Ge1 I3 Li1 in Cmc21, no. 36 / HSE06+D3 (remark: with a line 99% as strong at 141 cm⁻¹) / frequency of the strongest infrared line in HSE06: 218 cm⁻¹
Hf1 Se5 in Cmcm, no. 63 / DFT (r2SCAN) (remark: only rough, in a semimetal) / ratio of the second-greatest to the greatest of the three principal plasma energies: 0.79
alpha-PbO2 / G0W0 from HSE06 with spin-orbit coupling / inversion energy by G0W0 (negative if inverted): 0.38 eV / margin of the class by G0W0: 0.38 eV
Ge1 Se1 Te1 in P21/m, no. 11 / HSE06+D3 / magnetic moment: 0.00 μB per atom